Computed values

Q: What does GGA-PBEsol give for PdPt₅ (space group P4/mmm)?
A: The density of states within about 0.4 eV of the Fermi energy is 1.575 states/eV per atom.

Q: What does LDA give for a Zn substitutional on S (Zn_S) (site 2 of 3) in ZrS₃ (space group P2₁/m) (1 out of 36) (remark: doubtful: it includes the strain energy of another functional's geometry)?
A: The substitutional energy is 0.34 eV.